We ran r2SCAN+D3(BJ)-ATM on PdSiGe2P2 (#1) and found that its DOS within ~0.4 eV of EF is 0.101 states/eV per atom.
When substitutional antimony on the tellurium site (site 3 of 3) in a sheet of HfZr2Se3Te3 (1 out of 9) is calculated with r2SCAN+SOC, the DOS within ~0.4 eV of EF is 0.167 states/eV per atom.
We ran HSE06 on Si substituting for C in V3C (Cmcm) (1 in 6) and found that its DOS within ~0.4 eV of EF is 0.381 states/eV per atom.
When substitutional chlorine on the tellurium site in Cu2ZnAlTe4 (#121) (1 out of 16) is calculated with LDA, the DOS within ~0.4 eV of EF is 0.391 states/eV per atom.
When neutral antisite hafnium on the cobalt sublattice in Hf5Co2Au (#140) (32-atom supercell) is calculated with r2SCAN, the DOS within ~0.4 eV of EF is 0.842 states/eV per atom.
We ran r2SCAN on Sc substituting for Ca in BaCaLa2Rh (P2/m) (1 in 6) and found that its DOS within ~0.4 eV of EF is 1.000 states/eV per atom.
We ran SCAN on a neutral Al-on-Ag antisite in BaAgAlGe2 (I-4m2) (25-atom cell) and found that its DOS within ~0.4 eV of EF is 0.366 states/eV per atom.
When a neutral Mo-on-Cu antisite (next to 4 Cu, 4 Mo and 4 Pt) in Mo3Pt2Cu3 (P-4m2) (32-atom cell) is calculated with r2SCAN-L, the DOS within ~0.4 eV of EF is 0.640 states/eV per atom.
We ran PBEsol on the neutral boron interstitial in MgPd7Sb2As2 (#12) (48-atom supercell) and found that its DOS within ~0.4 eV of EF is 0.409 states/eV per atom.
We ran PBEsol on Y6GaTe5 (#12) and found that its DOS within ~0.4 eV of EF is 0.419 states/eV per atom.
We ran mBEEF on substitutional antimony on the molybdenum site in TiMoAlN (#186) (1 out of 8) and found that its DOS within ~0.4 eV of EF is 0.599 states/eV per atom.
When In substituting for Si in β-ZrSi (Cmcm) (1 in 12) is calculated with PBEsol, the DOS within ~0.4 eV of EF is 0.330 states/eV per atom.